- clean Rh(111), Pt atom (in C8H13Pt; bonded to 7 C) of the adsorbed product of the step Pt(MeCp)Me3 → Pt(MeCp)Me2* + Me*, coverage 1.01 per nm²: r2SCAN+rVV10 (remark: the product may have lower forms) minimum bond distance r_min(Pt–C) 2.02 Å, d_max(Pt–C) 2.38 Å, Δz above the uppermost heavy atom of the adsorbate-free surface 4.0 Å
- clean Mo(110), Pt atom (bonded to 4 C, and to 4 Mo of the surface) of intact adsorbed Pt(MeCp)Me3, coverage 0.89 per nm²: r2SCAN+rVV10 (remark: partly dissociated, with a bond stretched by over 18%) minimum bond distance r_min(Pt–C) 2.10 Å, d_max(Pt–C) 2.29 Å, minimum Pt–Mo bond distance to the substrate 2.64 Å, length of the longest bond from platinum to surface molybdenum 2.99 Å, Δz above the uppermost heavy atom of the adsorbate-free surface 2.2 Å
- clean W(110), Pt atom (bonded to 4 C, and to 4 W of the surface) of intact adsorbed Pt(MeCp)Me3, coverage 0.88 per nm²: r2SCAN+rVV10 (remark: partly dissociated, with a bond stretched by over 18%; at best metastable, as a reacted form is lower) minimum bond distance r_min(Pt–C) 2.10 Å, d_max(Pt–C) 2.21 Å, minimum Pt–W bond distance to the substrate 2.60 Å, length of the longest bond from platinum to surface tungsten 3.10 Å, Δz above the uppermost heavy atom of the adsorbate-free surface 2.2 Å